DFT results

Bi3InSb2Te9, Hf-on-Sb substitution (site 2 of 2) in a sheet, 1/4 substitution by HSE06 -> WF 4.55 eV
HfTiNbPd (P4mm), (110) facet, 9.2 Å thick by HSE06 -> WF 4.20 eV
La4Cu2O (I4/mmm), (100) surface, 9.8 Å film by HSE06 -> WF 2.40 eV
V5Mo2, (100) film, about 9 Å thick ({332} on the underlying cubic axes), with Ta for the outermost V by MS-PBEl -> WF 3.47 eV
Nb2Si (I4/mcm), (100) facet, 12.3 Å thick by LDA -> WF 3.96 eV
BaLaPd2Ga2, (11-20) film, roughly 9 Å in thickness, outermost Ga sites occupied by Pb by GAM -> WF 3.43 eV
SrMg4Ga2 (Cmmm), (100) facet, 4.5 Å thick by r²SCAN+SOC -> WF 3.11 eV
NiAs-type CoSb (P63/mmc), (11-20) facet, 5.7 Å thick by PBEsol -> WF 4.64 eV